| formula | space group | method | calculated maximum bandgap in the neighbourhood of the Fermi energy [eV] | calculated E_LUMO − E_HOMO [eV] |
|---|---|---|---|---|
| Ge3N4 | I-43d | PBE0@PBE | 4.091 | 4.091 |